DFT results

Calculations on the fluorine–fluorine complex (F$_{\mathrm{i}}$–F$_{\mathrm{i}}$) in c-In$_{2}$O$_{3}$ (charge -1, spin 1/2, about C1 symmetry, nucleus: In with 6 O at 2.12 to 2.26 Å, 2.26 Å from the atom with the most spin) with HSE06 yield a ¹¹⁵In nuclear quadrupole coupling constant of 115 MHz, an electric field gradient asymmetry parameter of 0.68, a ∫(ρ↑ − ρ↓) dV over the atom's Voronoi cell of -0.003 electrons, a s-projected spin magnetization within the atom's PAW sphere of -0.003 electrons and a net p-electron spin within the atom's projector augmented-wave sphere of -0.004 electrons. With HSE06, we obtain for a vacancy on the zinc sublattice in InGaZnO$_{4}$ (P2/m, no. 10) (Ga and Zn ordered in rows, charge +1, spin 1/2, about C1 symmetry, nucleus: In with 6 O at 2.15 to 2.23 Å, 4.69 Å from the atom with the most spin) (remark: the state is in doubt) a ¹¹⁵In nuclear quadrupole coupling constant of 193 MHz, an electric field gradient asymmetry parameter of 0.45 and a ∫(ρ↑ − ρ↓) dV over the atom's Voronoi cell of 0.000 electrons.